1. reaction Ni(tmeda)(C2H5)Cl* + H* → Ni(tmeda)Cl* + C2H6* on Al-terminated Ni2Al3(10-11), tmeda: tetramethylethylenediamine: optB88-vdW//rev-vdW-DF2 (remark: the same calculation in rev-vdW-DF2 missed its lab check; a bond is so stretched that an adsorbate may be little more than its pieces; a pose with a barely broken bond is lower) reaction barrier referenced to the separately adsorbed reactants 1.60 eV
2. bare Si(100), with buckled dimers (p(2×2)), C atom (bonded to N and 3 C; C-N 1.48 Å, C-C 1.52 to 1.53 Å) of intact adsorbed SiH2(NHtBu)2, coverage 0.42 per nm²: r2SCAN on r2SCAN+rVV10 geometries (remark: at best metastable, as a reacted form is lower) Bader effective charge of carbon in the ground state 0.41 e, atoms-in-molecules (AIM) charge on C with the core vacancy present and its charge counted -0.69 e, screening electrons gained by the adsorbate with the core hole (Bader count, which overstates charge transfer) 0.17
3. the aqueous cleavage of the Si-Si bond of SiH3-SiH3 (a cluster model of silicon) by water, 4 further explicit waters, in pure water, associative path: ωB97M-V/C-PCM//B3LYP-D4 (remark: this method missed its lab check) Gibbs free energy of association of the separated reactants into the reactant complex at 25 °C 29.0 kJ mol⁻¹, free-energy difference at 25 °C (first intermediate, an adduct, minus separated reactants) 127.9 kJ mol⁻¹, G_rel of the second TS (Si–Si bond rupture, 25 °C, zero at the isolated reactants) 140.3 kJ mol⁻¹, ΔG(IM2) relative to isolated reactants (bond cleaved, new group on central atom, T = 25 °C) 120.9 kJ mol⁻¹, relative free energy of TS3 (2 H transfers, 25 °C, isolated reactants = 0) 121.5 kJ mol⁻¹, product-complex free energy at 25 °C, referenced to the free reactants -54.0 kJ mol⁻¹
4. the reaction ZrF4* + AlI3* → AlFI3* + ZrF3* on Al-terminated D023-ZrAl3(110): harmonic transition-state theory on RPBE//rev-vdW-DF2 (remark: close to its periodic image, so may depend on the cell's size; further bonds break past the saddle) lg(kf/s⁻¹) at 200 °C, site-normalised, unit coverages -0.4, lg(kf/s⁻¹) at 300 °C, site-normalised, unit coverages 2.0, lg(kf/s⁻¹) at 400 °C, site-normalised, unit coverages 3.7, log10 of the backward rate constant in site⁻¹ s⁻¹ at 300 °C and unit coverages 10.5
5. combined attack of HF and H3O⁺ on a SiH2(GeH3)-GeH3 cluster representing SiGe with Si–Ge bond rupture in aqueous medium, reactants plus 3 explicit H2O, preformed etchant complex conc. 1 M, associative mechanism, alt. to lowest path found: r2SCAN-D4/SMD//B3LYP-D4 (remark: this method missed its lab check; rough, as a constrained structure stands in for a saddle; ωB97M-V's barriers for Ge and SiGe are far above those from measured etch rates) Δ‡G at 25 °C (greatest increase from the reactants or any preceding local minimum) 135.8 kJ mol⁻¹
6. shorted FeCAP made of (001)-oriented Pca21 Hf0.5Zr0.5O2 and W(110) electrodes, 8 cation planes thick, ordered alloy, bcc W strained to fit the film, abrupt single-domain model, polarization counted from cubic fluorite, polarized from bottom to top, one added O atom between cation planes 1 and 2 from the bottom, one per 79 Å², neutral cell, planes counted from the interface the polarization points away from: r2SCAN+rVV10 (remark: not checked against measurements) cation ⟨q_Bader⟩ in cation layer 1 2.49 e, cation ⟨q_Bader⟩ in cation layer 2 2.66 e, cation ⟨q_Bader⟩ in cation layer 3 2.67 e, cation ⟨q_Bader⟩ in cation layer 4 2.67 e, cation ⟨q_Bader⟩ in cation layer 5 2.67 e, cation ⟨q_Bader⟩ in cation layer 6 2.67 e
7. cubic elemental silver (No. 225), Co at a substitutional site (Co_Ag): optB86b-vdW on r2SCAN geometries (remark: not checked against measurements) E_sol(Co) vs. bulk Co 1.49 eV
8. ZnSnO3 in the amorphous state, reaction Zn-O + H2O → Zn-OH + H-O of one molecule with one Zn-O bond, for cleavage of an individual 2 Å Zn–O bond chosen for a low-lying transition state, target Zn bearing 4 O, departing O shared by 2 Zn and 1 Sn at 97° and 125° to that bond: transition-state theory on r2SCAN+rVV10 (remark: not checked against measurements; a learned potential made the glass; other bonds change too; includes the molecule's move from another atom, where it may react more easily; no tunnelling or back reaction) common logarithm of the preexponential factor A in s⁻¹ (T = 25 °C, zero-point contribution included) 13.7, common logarithm of the preexponential factor A in s⁻¹ (T = 400 °C, zero-point contribution included) 13.2, common logarithm of the preexponential factor A in s⁻¹ (T = 900 °C, zero-point contribution included) 13.0
9. reaction Ni(Me-amd)2(g) + Al(CH3)3(g) → NiAl(s) + CH3NC(CH3)NCH2(g) + CH3CHNCH3(g) + 3/2 C2H4(g) + HCN(g) + 5/2 H2(g), Me-amd: N,N'-dimethylacetamidinate: ωB97M-V with measured sublimation enthalpies and rev-vdW-DF2's formation energy of the solid (remark: this method missed its lab check) ΔH_rxn(298 K) 1.93 eV
10. amorphous HfO2 surface with OH at an areal density of 6.7 nm⁻², F atom (bonded to S; F-S 1.57 Å; one of 2 alike) of intact adsorbed SF4, adsorption density 0.84 nm⁻²: r2SCAN on r2SCAN+rVV10 geometries (remark: one small patch, and a learned potential made the glass) Bader effective charge of fluorine in the ground state -0.66 e, CLS_max − CLS_min for F 1s over like atoms (initial state) 0.21 eV
11. gas-phase complex formed between Ga(CH3)3 and (CH3)2NNH2 before protolysis releases CH4 and leaves Ga(CH3N(CH3)NH)(CH3)2, spin singlet: r2SCAN-D4//ωB97X-D3(BJ) (remark: not checked against measurements) ΔH(298 K) relative to separated reactants -87.3 kJ mol⁻¹
12. rutile germania, Cr-for-Ge substitution (Cr_Ge), charge +1, spin 1/2, about D2h symmetry, nucleus: Ge with 6 O at 1.87 to 1.96 Å, 3.46 Å from the atom with the most spin, mean of 4 alike: DD-PBE0 on HSE06 geometries spin density integrated over the atom's Voronoi cell 0.003 electrons